Calculations on the (10-10) surface of ordered Si0.5Ge0.5 (R-3m, No. 166) (H-terminated 4.6 Å slab) with PBE yield a surface energy relative to the bulk and H2 molecules of 0.335 J/m². Calculations on the (0001) surface of 4H-germanium (H-terminated 19.7 Å slab) with LDA (remark: doubtful: it includes the strain energy of another functional's geometry) yield a surface energy relative to the bulk and H2 molecules of 0.214 J/m².